compound & symmetry & functional & bulk modulus [GPa] \\
\hline
SnPbSi2Ge4 & I-4 & GFN1-xTB (tight binding) & 69 \\
monoclinic Ni3Pd5Ag2Cu2In4 & Cm & SevenNet-0 (machine-learned potential) & 129 \\
monoclinic Co2InSb & C2/m & MACE-MPA-0 (machine-learned potential) & 106 \\
monoclinic In5GaAs2P4 & Pm & MACE-MPA-0+D3(BJ) (machine-learned potential) & 68 \\
monoclinic Ba4CdSnAs4 & Cm & GGA-PBEsol & 34 \\
trigonal Ge3C & P3m1 & PET-OMat-S (machine-learned potential) & 81 \\
monoclinic ordered MgCl0.5Br1.5 & P2/m & PBE+D3(BJ) & 20 \\
monoclinic YNbO4 & P2_1 & SevenNet-0 (machine-learned potential) & 142 \\
Pd3PtGe2Si2 & Pm & PET-MAD-S 1.6 (machine-learned potential) & 141 \\
orthorhombic ordered Cs0.5K0.5Ba2AsBr2 & Imm2 & GGA-PBE & 20 \\
Zr4Ni7Ge6 & Im-3m & SevenNet-l3i5 (machine-learned potential) & 155 \\
orthorhombic CsKSe3 & Cmc2_1 & GGA-PBE & 12 \\
IrNi3Ge2Si2 & Pm & PET-OMat-S (machine-learned potential) & 158 \\
monoclinic H2YGaO4 & Pm & MACE-MPA-0 (machine-learned potential) & 115 \\
Ge5STe4 & Cm & MACE-MPA-0 (machine-learned potential) & 30 \\
monoclinic Si4GeCSn2 & Cm & PET-OMAD-S (machine-learned potential) & 80 \\